Computed values

Formula, Space group, Case, Functional, Mean isomer shift against Ru metal [mm/s]
Yb2Ru3Ga10, P4/mbm, 99Ru Mössbauer spectrum, r2SCAN, -0.46